First-principles data

crystal, symmetry, theory, remark, E_f [eV/atom]
CsF6ScZn, "P312, No. 149", LDA, -, -3.36
CdMg5Te6, "P31m, No. 157", PBEsol, -, -0.75
SrTa2O6, C2/m, HSE06, -, -3.09
Al2C2Ti3V, "P3m1, No. 156", WC, doubtful: it includes the strain energy of another functional's geometry, -0.74